Calculated properties

[GGA-PBEsol] lithium thioantimonate (Li3SbS4) (I4/mmm, no. 139), 3 GPa: DOS near EF (about ±0.2 eV) = 0.507 states/eV per atom
[GGA-PBEsol] AuAgO2 (Cmcm, no. 63), fixed NaAuO2 cell: average distance from each atom to its closest neighbor = 2.128 Å, mean Ag-site bond distance (CN = 6) = 2.462 Å
[GGA-PBEsol] Ti2CrIr2NiAl2 (P-4m2): magnetization M = 0.13 μ_B/atom
[PET-OMat-S (machine-learned potential)] V3MgN (Pm-3m, no. 221) (remark: without LO-TO splitting): highest optical phonon frequency at Γ = 654 cm⁻¹
[r2SCAN+D3(BJ)] SeBr3 (Cm, no. 8): hole eff. mass (directional harmonic avg.) = 2.771 m₀
[BEEF-vdW] NiCo4 (Immm, no. 71), +0.8% isotropic strain within the (100) plane: theoretical electronic band gap = 0.00 eV
[MACE-MPA-0 (machine-learned potential)] PbPd6Sb (Cm, no. 8): speed of sound (shear waves, polycrystal) = 1.862 km s⁻¹, Debye temperature derived from elastic moduli = 241.8 K
[PBEsol0] SnCuLa3Se7 (P63, no. 173), +2% biaxial strain in (0001), no Poisson relaxation: theoretical direct gap Eg,dir = 3.045 eV
[PET-OMAD-S (machine-learned potential)] Y4Ba3O9 (R3, no. 146), +1% isotropic strain within the (10-10) plane: strain energy = 1.927 meV per atom, mean in-plane stress (negative in compression) = 1.841 GPa
[MACE-MPA-0 (machine-learned potential)] Mo2Sr2CP2 (C2/m, no. 12), -1% isotropic strain within the (100) plane: volume per atom = 19.7 A^3/atom
[PET-OMat-S (machine-learned potential)] CrZr2N (P63/mmc, no. 194) (remark: not the ground state): VRH shear modulus G = 61.11 GPa, Young's modulus (Voigt–Reuss–Hill average) = 154.0 GPa, elastic constant C11 = 224.8 GPa, elastic constant C12 = 104.2 GPa, elastic constant C13 = 29.46 GPa, elastic constant C33 = 202.7 GPa
[MACE-MPA-0 (machine-learned potential)] MoMnCoZn (F-43m): volume per atom = 12.8 A^3/atom